DFT results

crystal, space group, theory, formation energy per atom [eV/atom]
monoclinic ordered Mo0.5W0.5S2, Cm, optB88-vdW, -1.1
monoclinic ZnHgCdTe3, Cm, PBEsol, -0.3